First-principles data

According to DFT-PBEsol, the (010) face of Ba2N2F [C2/c] (8.2 Å thick) has an electron affinity of 1.2 eV.